## CN3Ti4 (Cmmm), -0.8% biaxial strain parallel to (010)
DFT-PBE results
density of states within about 0.2 eV of the Fermi level: 0.351 states/eV per atom

## CrN2Ta (Cm), with the lattice vectors of CrMoN2
AM05 results
density of states within about 0.2 eV of the Fermi level: 0.502 states/eV per atom
mean Fermi velocity: 4.058 10⁵ m/s
spin polarisation near the Fermi level: 8.78 %
largest spin moment on one atom: 0.402 μB

## GaNa2 (I4/mcm)
DFT-r2SCAN results
density of states within about 0.2 eV of the Fermi level: 0.373 states/eV per atom

## AuIn4 (C2/m), -1% biaxial strain parallel to (100)
DFT-PBEsol results
density of states within about 0.2 eV of the Fermi level: 0.397 states/eV per atom
energy relative to the unstrained cell: 1.741 meV/atom
mean in-plane stress, positive in tension: -0.883 GPa